## CN6O [Pnma], at 4 GPa
HSE06+D3(BJ) results
calculated Eg: 4.78 eV

## Li3Zr3Pd2PtGa3 [Imm2]
GW (G0W0 from PBEsol) results
calculated Eg: 1.24 eV

## Mo6CoCu [Pm-3]
HSE results
calculated Eg: 0.00 eV

## ordered Mg0.25Hg0.75S0.5Te0.5 [Pm]
HISS+SOC results
calculated Eg: 0.62 eV

## Sr3NF3 [Pm-3m]
vdW-DF3-opt2 results
calculated Eg: 0.91 eV

## K2Tl3InBr6 [C2], under biaxial strain of +1.5% in the (001) plane
GGA-PBEsol results
calculated Eg: 2.29 eV

## Mg2BeHgZn2Te6 [C2]
SCAN+rVV10 results
calculated Eg: 1.53 eV

## Ba2ZnSeO6 [Fm-3m]
HSE results
calculated Eg: 1.42 eV

## BS (boron monosulfide) [Fmm2]
HSE06+D3 results
calculated Eg: 3.06 eV
experiment: BS (rhombohedral (r-BS), R-3m): optical gap = 3.1 eV (powder, absorption onset at 400 nm, p-type, UV-vis absorption)

## In3GaAlP5 [Cm], at 4 GPa
HSE results
calculated Eg: 2.08 eV

## V3Te [Pm-3m]
HISS results
calculated Eg: 0.00 eV

## CaClI [C2/m], at 1.5 GPa
HSE06+D3 results
calculated Eg: 5.23 eV

## Ag2CdGeS3Se [Cm]
DFT-LDA results
calculated Eg: 0.19 eV

## vulcanite copper monotelluride [Pmmn]
LAK results
calculated Eg: 0.00 eV

## tetragonal thallium indium ditelluride [I4/mcm], at 1.5 GPa
HSE results
calculated Eg: 0.84 eV
experiment: TlInTe2 (I4/mcm) at ambient pressure: band gap = 0.86 eV (indirect)

## Cs2MoF5 [P4/mmm], -0.75% biaxial strain in the (001) plane
r²SCAN+D3(BJ)-ATM results
remark: not the ground state
calculated Eg: 1.95 eV